According to DFT (PBEsol), Pb<sub>3</sub>S<sub>2</sub>Se (010) (space group C2/c, monoclinic) (19.0 Å thick) has an E<sub>vac</sub> − E<sub>CBM</sub> of 4.29 eV.
According to HISS, the (10-10) surface of TiCu3 (space group P63/mmc) (9.2 Å film) has a near-Fermi-level density of states (DOS, window half-width ≈ 0.2 eV) of 0.414 states/eV per atom.
At the vdW-DF-C09 level, N<sub>4</sub>Ti<sub>4</sub>V (001) (space group I4/m, tetragonal) (8.4 Å thick) shows a work function Φ of 2.91 eV.
According to rVV10, a neutral Mo-site vacancy (site 2 of 3) in Mo<sub>3</sub>N<sub>2</sub>W (space group P-4m2, tetragonal) (simulation box of 24 atoms) has a near-Fermi-level density of states (DOS, window half-width ≈ 0.4 eV) of 0.544 states/eV per atom.
At the DFT-LDA level, CoMoNi<sub>2</sub>Si<sub>5</sub> (100) (space group Imm2, orthorhombic) (5.7 Å thick) (remark: doubtful: it includes the strain energy of another functional's geometry) shows a γ<sub>surf</sub> of 2.01 J m⁻².
At the DFT (PBEsol) level, Hf substituting for Nb in Mo<sub>4</sub>Nb (space group I4/m, tetragonal) (1-in-5 replacement) shows a substitution energy of 0.02 eV.
According to PET-OMat-S (machine-learned potential), Al<sub>3</sub>Co<sub>8</sub>Si<sub>5</sub> (space group P1, triclinic) has a ΔE<sub>f</sub> of -0.59 eV/atom.
At the HSE06 hybrid DFT level, S substituting for O (6-fold site) in Ba<sub>2</sub>Lu<sub>2</sub>O<sub>5</sub> (space group P4/mmm, tetragonal) (1-in-20 replacement) shows a calculated maximum gap around the Fermi energy of 3.128 eV and a calculated E<sub>gap</sub> (HOMO-LUMO) of 3.128 eV.
At the PET-OMat-S (machine-learned potential) level, InSSeZr (space group R3m, rhombohedral) shows a ΔE<sub>f</sub> of -1.07 eV/atom.
According to DFT-LDA, a neutral Sr-site vacancy (site 1 of 2) in Ga<sub>8</sub>Mg<sub>3</sub>Sr<sub>3</sub> (space group C2/m, monoclinic) (28-atom supercell, referenced to the pure elements) (remark: doubtful: it includes the strain energy of another functional's geometry) has a formation enthalpy of 3.14 eV.
At the r2SCAN+SOC level, Li substituting for Al in purple gold (AuAl<sub>2</sub>) (1-in-32 replacement) (remark: doubtful) shows a near-Fermi-level density of states (DOS, window half-width ≈ 0.4 eV) of 0.315 states/eV per atom.
At the r2SCAN meta-GGA level, Bi<sub>2</sub>GeSe<sub>4</sub> (space group R-3m, rhombohedral) shows a directional harmonic mean hole mass ⟨1/m<sub>h</sub>*⟩⁻¹ of 0.269 m₀.
According to BEEF-vdW, MoN<sub>3</sub>Zr<sub>2</sub> (space group C2/m, monoclinic) has a near-Fermi-level density of states (DOS, window half-width ≈ 0.4 eV) of 0.329 states/eV per atom.
At the PBEsol+DMFT level, IrMgPtTi (space group I-4m2, tetragonal) shows a largest persistent d-electron local moment in the paramagnet of 0.081 Bohr magnetons, a max. d-shell μ<sub>inst</sub> of 1.563 Bohr magnetons and a quasiparticle mass enhancement of 1.077.
At the r2SCAN meta-GGA level, Ta4Si3 (space group I4/mmm) shows a near-Fermi-level density of states (DOS, window half-width ≈ 0.4 eV) of 0.496 states/eV per atom.
According to HISS, F<sub>6</sub>SrVZn (11-20) (space group P312, trigonal) (8.1 Å thick) has a maximum local spin moment of 2.458 Bohr magnetons.